DFT results

Compound; System; Method; Remark; Activation energy from the adsorbed state [eV]; Barrier height relative to the separated reactants [eV]; Ea,rev (from adsorbed products) [eV]
α-quartz SiO2(10-10) with 7.6 vicinal silanols per nm²; "etch step (*O)2SiF2 + HF(g) + H2O(g) → (*O)SiF3 + *OH + H2O(g) (HF breaking the Si-O back bond, with H2O as the proton's relay; once the site has reacted with 1 HF), 1.31 nm² cell"; RPBE//r²SCAN+rVV10; "r2SCAN+rVV10 missed its lab check on barriers; a lower path may exist"; 1.84; 1.03; 0.64